Task: estimate the r2SCAN+rVV10 result for the band of the antisymmetric C-H stretch of CH3 bonded to C (4 modes per cell) at the reacting site after the step O-H* + Hf(MeCp)2Me(OMe) → O-Hf(MeCp)2Me* + MeOH on hydroxylated (101) face of α-cristobalite SiO2 with 4.9 OH nm⁻² present as single silanols (1.6 nm² cell) (remark: such values missed their lab check in r2SCAN+rVV10; the product may have lower forms).
Answer: lower end of the band's harmonic frequency range 3073 1/cm and harmonic wave number of the uppermost mode in the band 3125 1/cm

Q: What does r2SCAN ΔSCF on HSE06 geometries give for a Hf atom (bonded to 5 O at 1.96 to 2.17 Å and 1 Si at 3.08 Å; 1.9 Å from the defect's centre; 2.1 Å into the amorphous HfO2 from the interface) at an O vacancy (charge 0; 1.0 Å into the amorphous HfO2 from the interface) in a stack of HfO2 on (001) silicon (remark: atoms' shifts narrowly missed their lab check; one small model of the interface; a final state kept from drawing electrons into an empty level; the frozen core made Hf's shifts 21% too large in test molecules)?
A: The Hf 4f core-electron binding energy shift (ΔCEBE), zeroed at the interior average of the amorphous HfO2 film without the defect is -0.08 eV.

Q: What does LDA give for perovskite BaZrO3 with 1 Al and 1 Nb both substituting for Zr per 8 formula units (lowest arrangement found, stress-free, space group P4/m, pseudocubic axes a ≤ b ≤ c, single domain at 0 K and fixed strain) (remark: not checked against measurements; its symmetry isn't settled)?
A: The ΔD/(ε_0 ΔE) along c between E = ±1 MV/cm is 66.8, the induced polarization along c at 1 MV/cm is 5.82 μC cm⁻² and the c-axis energy storage density (ESD) at 1 MV/cm is 2.81 J/cm³.

Task: estimate the rev-vdW-DF2 result for the reaction Br2* → 2 Br* on Mo/Si-terminated tetragonal MoSi2(110) (remark: this method missed its lab check; no saddle, as the path falls straight to the products; a reactant or product has no intact minimum).
Answer: highest energy on the proposed pathway, relative to the vapour-phase reactant -1.60 eV

Task: estimate the harmonic transition-state theory on RPBE//rev-vdW-DF2 result for the reaction AlH3(N(CH3)3)* → AlH2(N(CH3)3)* + H* on Al/Co-terminated CoAl(110) precovered with 6.6 Cl per nm² (0.91 nm² cell) (remark: the layer rearranges into a higher form than its reference, and a lower one may exist; may be too fast, as any rise to the separated fragments isn't counted).
Answer: log10 of the forward rate coefficient in s⁻¹ at 200 °C 12.8, log10 of the forward rate coefficient in s⁻¹ at 300 °C 12.9, log10 of the forward rate coefficient in s⁻¹ at 400 °C 13.0 and log₁₀ of the reaction probability per gas-surface collision at 300 °C, without blocking by the layer 0.0

Task: estimate the LAK with a full core hole on r2SCAN geometries result for an O atom (neighbours Ga at 1.87 Å (which has 4 O), Zn at 1.89 Å (4 O), Zn at 2.02 Å (4 O)) in amorphous Ga-Zn oxide (Ga:Zn = 1:2) (defect-free, quenched sample 4, rearranged to a lower form, 1 eV broadening, energy scale calibrated to ZnO's measured peak) (remark: such values missed their lab check; a learned potential made the glass).
Answer: O K-edge absorption onset at a cross section of 0.25 Mb 531.84 eV, center of gravity of the O K-edge absorption from 528 to 548 eV 538.30 eV, E_peak (O K-edge XAS, peak 1 of 4) 534.1 eV, position of the 2nd of 4 oxygen K-edge absorption peaks 536.8 eV, O K-edge absorption peak energy (3rd of 4 peaks) 539.9 eV and position of the 4th of 4 absorption peaks at the O K edge 543.9 eV

Q: What does r2SCAN+rVV10 give for the band of the O-H stretch of hydrogen-bonded OH bonded to two Al (one mode per cell) at the reacting site after the step O-H* + Ru(EtCp)2 → O-Ru(EtCp)* + EtCpH on OH-terminated α-Al2O3(0001) with 15.3 bridging OH nm⁻² (1.4 nm² cell) (remark: such values missed their lab check in r2SCAN+rVV10; the product may have lower forms; rough for a hydrogen-bonded group)?
A: The Morse estimate of the anharmonic vibrational wave number is 3544 1/cm.

Task: estimate the ωB97M-V/C-PCM//B3LYP-D4 result for the aqueous-phase Ge-H oxidation of GeH3-H by H2O2 with HCl (3 further explicit waters, etchant at 1 mol/L, its parts already together, one-step oxidation) (remark: this method missed its lab check).
Answer: Gibbs free energy of the reactant complex relative to the separated reactants at 25 °C 33.4 kJ/mol and ΔG_PC relative to isolated reactants (T = 25 °C) -356.9 kJ/mol

Q: What does r2SCAN+rVV10 give for Mg/Ge co-doped rocksalt AlN with 25% Mg and 25% Ge on the cation sites (stress-free, one quasi-random Al24Mg12Ge12N48 cell) (remark: not checked against measurements)?
A: The a-axis lattice constant is 4.130 angstrom.

Task: estimate the DD-r2SCAN result for the As-Pt pair (As_Si–Pt_Si) in diamond cubic Si (Fd-3m) (in its lowest form at each charge).
Answer: lowest diagonal component of the elastic dipole tensor in its principal axes, for charge state +1 and a Fermi level at the valence band edge (positive if it swells the crystal) -5.9 eV, middle principal elastic dipole moment at charge +1, Fermi level at VBM (sign convention: positive expands the crystal) -5.9 eV and largest principal value of the elastic dipole tensor in charge state +1 with the Fermi level at the VBM (positive for lattice expansion) 12.1 eV

Task: estimate the r2SCAN ΔSCF result for an In atom (with a share of the trapped electrons; neighbours O at 2.20, 2.20, 2.21 and 2.60 Å; nearest metal In at 3.06 Å; 1.67 Å from the defect) at an O vacancy (charge 0; the missing O was bonded to 2 In and 2 Zn; nearest metals In at 1.7 Å, Zn at 1.7 Å, In at 2.4 Å, Zn at 2.7 Å and Zn at 3.1 Å) in amorphous oxide with a metal composition of In:Ga:Zn = 5:1:6 (remark: not checked against measurements; a learned potential made the glass).
Answer: In 3d core-level binding energy shift relative to the In average in the defect-free film -0.39 eV

Task: estimate the optB88-vdW//rev-vdW-DF2 result for CH4 adsorbed on Al-terminated NiAl(100) (remark: the same calculation in rev-vdW-DF2 missed its lab check on binding energies).
Answer: Gibbs adsorption energy within the harmonic approximation at 200 °C and 10 Pa 0.65 eV, Gibbs adsorption energy within the harmonic approximation at 300 °C and 10 Pa 0.80 eV and Gibbs adsorption energy within the harmonic approximation at 400 °C and 10 Pa 0.94 eV

Q: What does r²SCAN give for an O atom (bonded to 1 In, 1 Ga and 2 Zn; 3.34 Å from the defect) at an O vacancy with one H 4.8 Å away (charge -1; as H on metal; the missing O was bonded to 1 In and 2 Zn; the metals nearest to the vacant site are In at 1.4 Å, Zn at 2.0 Å, Zn at 2.5 Å, Zn at 3.1 Å and Zn at 3.3 Å) in amorphous oxide with a metal composition of In:Ga:Zn = 1:1:2 (remark: such values missed their lab check; a learned potential made the glass; metals trap two of the electrons, and in HSE06 such forms are almost never as stable as charge +1)?
A: The NQCC C_Q for ¹⁷O is -3.65 MHz and the electric-field-gradient (EFG) asymmetry η is 0.35.

Task: estimate the PBE0-D3(BJ)/SMD//B3LYP-D4 result for the aqueous cleavage of the Sn-N bond of SnF3-NHSn(OH)3 (a cluster model of the oxidised surface of a nitride of Sn) by HF with H3O⁺ (3 further explicit waters, etchant at 1 mol/L, its parts already together, a path on which the metal first binds the new group) (remark: this method missed its lab check; the metal has fewer neighbors than in many solids, so may react far more easily than its film; the metal may hold too few waters; ωB97M-V's barriers on metals are below measured ones; forms with a further bridge, which can be much lower, were left out).
Answer: largest free energy barrier at 25 °C measured from the reactants or any preceding minimum 98.1 kJ/mol and per-bond log10 TST rate (rate in s⁻¹) for 1 M preassociated etchant at T = 25 °C -4.4

Task: estimate the rev-vdW-DF2//r2SCAN+rVV10 result for the removal of one surface atom as WF6(g) on initially bare W(100), after adsorbing 7.5 F per nm² (0.80 nm² cell) (remark: not checked against measurements; an upper bound; r2SCAN+rVV10's magnetism here may be an artefact).
Answer: lowest-energy removal cost among the sites examined, any ligands taken off the surface 8.31 eV

Q: What does HSE06 on r2SCAN geometries give for an O atom (bonded to 1 Ga and 2 Zn; 3.53 Å from the defect) at an O vacancy (charge 0; the missing O was bonded to 1 In and 2 Ga; nearest metals In at 1.3 Å, Ga at 1.8 Å, Ga at 2.4 Å, In at 3.3 Å and Zn at 3.5 Å) in amorphous In-Ga-Zn oxide (In:Ga:Zn = 2:3:1) (remark: such values missed their lab check; a learned potential made the glass)?
A: The NQCC C_Q for ¹⁷O is 4.89 MHz.